Formula; System; Method; Product of resistivity and electron mean free path along the c direction [10⁻¹⁶ Ω m²]; Total energy per atom referenced to zero strain [meV/atom]; Uniaxial normal stress (compression negative) [GPa]
rock salt TiC; -1.5% [111] uniaxial strain, lateral dimensions fixed; DFT-r2SCAN; 20.99; 3.608; -7.740